Calculated properties

Compound; Functional; Remark; Result
amorphous Al71Mg29 oxide; r²SCAN; a learned potential made the glass; DC dielectric constant 8.80
amorphous 37PbO·63TeO2; r²SCAN; a learned potential made the glass; DC dielectric constant 20.9
amorphous Si0.69Zr0.21Y0.1O0.583N0.911; r2SCAN with HSE06's shift; a learned potential made the glass; "calculated band gap energy by the Tauc method 3.74 eV; real part of the refractive index at 633 nm 2.073"
amorphous Si53N47 (density 2.685 g/cm³); r2SCAN with HSE06's shift; "a learned potential made the glass; this method failed a lab check: refractive index"; real part of the refractive index at 633 nm 2.603